According to HSE06-D3(BJ)//r2SCAN+rVV10, an inhibitor layer of butyl(dimethylamino)dimethylsilane (bound by SiMe2(nBu)(NMe2) + H* → SiC6H15* + C2H7N) on a-HfO2 with a surface OH coverage of 6.7 per nm² (surface cell area 1.19 nm²) (remark: r2SCAN+rVV10 missed its lab check on layers' densities and losses; one patch of a glass that a learned potential made) has a reaction energy per added molecule from 0 to 0.8 per nm² of -1.57 eV, a reaction energy per added molecule from 0.8 to 1.7 per nm² of -1.36 eV, a reaction energy per added molecule from 1.7 to 2.5 per nm² of -1.06 eV and a reaction energy per added molecule from 2.5 to 3.3 per nm² of -0.50 eV.
At the r2SCAN+rVV10//rev-vdW-DF2 level, the dissociation of adsorbed SiHF3 into adsorbed SiHF2 and F on Mo(321) (remark: not checked against measurements) shows a reaction energy E_rxn, non-interacting separate adsorbates of -2.42 eV.
According to r2SCAN ΔSCF on r2SCAN+rVV10 geometries, an N atom (in C6H18N3Si; bonded to 2 C and Si, and to Ru of the surface; one of 2 alike) of reacted SiH(NMe2)3 (split into C6H18N3Si (on Ru) and H (on Ru)) on uncovered (0001) face of ruthenium (adsorption density 0.99 nm⁻²) (remark: its lab check passed, but had no case like this; other products may be lower) has a N 1s core-level binding energy relative to EF (calibrated against one experimental peak) of 399.05 eV.
At the DD-PBE0 on HSE06 geometries level, the C(Si)-Zn(Si) associate in Si (charge 0, spin 1, about C3v symmetry, nucleus: Si with 4 Si at 2.35 to 2.37 Å, 2.35 Å from the atom with the most spin, mean of 3 alike) shows a net unpaired spin inside the atomic Voronoi polyhedron of 0.010 electrons.